Simulation summary

Formula  Symmetry  System  Theory  Remark  Result
cubic DyAgCu4  F-43m  -  GGA-PBEsol  doubtful: the run may have ended in a false, metastable or unconverged electronic or spin state  electronic DOS in a window of about ±0.4 eV centered on the Fermi energy 1.405 states/eV per atom; spin polarization near the Fermi level -66.42 %; max. atomic spin moment m_s 4.779 Bohr magnetons
Rh8PbGe5Si2  P1  middle pair  HISS  -  electronic DOS in a window of about ±0.4 eV centered on the Fermi energy 0.303 states/eV per atom
rhombohedral Ca4Ag3Ge  R-3m  neutral Ag antisite on the Ge site, cell size N_atoms = 32  HSE12s  -  electronic DOS in a window of about ±0.4 eV centered on the Fermi energy 0.397 states/eV per atom
rhombohedral Pt3Sn4  R-3m  substitutional Pb impurity at the Sn site (7-fold site), x_Pb = 25%  GGA-PBEsol  -  electronic DOS in a window of about ±0.4 eV centered on the Fermi energy 0.350 states/eV per atom
hexagonal Mg3Pt2Sn2  P63/mmc  substitutional Ag impurity at the Mg site (11-fold site), substitution level 1/18  GGA-PBEsol  -  electronic DOS in a window of about ±0.4 eV centered on the Fermi energy 0.311 states/eV per atom
PtAgBi2  P-3m1  Si substituting for Bi, 1 in 18  HSE  -  electronic DOS in a window of about ±0.4 eV centered on the Fermi energy 0.302 states/eV per atom
Nb2WMoSe8  P-6m2  -  HSE06+D3(BJ)  -  electronic DOS in a window of about ±0.4 eV centered on the Fermi energy 0.333 states/eV per atom
rhombohedral Pd3AuSb8  R-3  substitutional Bi impurity at the Sb site (next to 1 Au, 2 Pd and 1 Sb), substitution level 1/16  r2SCAN+rVV10+SOC  -  electronic DOS in a window of about ±0.4 eV centered on the Fermi energy 0.339 states/eV per atom
hexagonal ruthenium(III) iodide  P63/mcm  neutral I antisite on the Ru site, cell size N_atoms = 24  GAM  -  electronic DOS in a window of about ±0.4 eV centered on the Fermi energy 0.788 states/eV per atom
La4Pt4MgIn  P4/m  -  GGA-PBEsol  -  electronic DOS in a window of about ±0.4 eV centered on the Fermi energy 0.664 states/eV per atom
tetragonal Nb8Pd  I4/mmm  neutral N interstitial defect, cell size N_atoms = 27  HSE  -  electronic DOS in a window of about ±0.4 eV centered on the Fermi energy 0.658 states/eV per atom
Ti4MnSe8  R-3m  As substituting for Se (3-fold site), 1 in 16  r²SCAN  -  electronic DOS in a window of about ±0.4 eV centered on the Fermi energy 0.436 states/eV per atom; spin polarization near the Fermi level -13.16 %; total spin magnetic moment of the cell 8.224 Bohr magnetons; max. atomic spin moment m_s 4.134 Bohr magnetons